## ordered Ta0.5Nb0.5As0.5P0.5 [No. 44]
r2SCAN+rVV10 results
N(E) within ~0.2 eV of EF: 0.131 states/eV per atom